r²SCAN predicts that CoNiGeSi3 (R3m, no. 160) (-0.8% strain applied along the [0001] axis) has a mean atomic volume of 13.1 Å3/atom.